DFT results

## NbVSn2O8 (Immm)
DFT-LDA results
remark: doubtful: the cell and its end members may not have kept one structure
energy of mixing from VSn3O8 and Nb3VO8 in the Immm structure: -0.135 meV/atom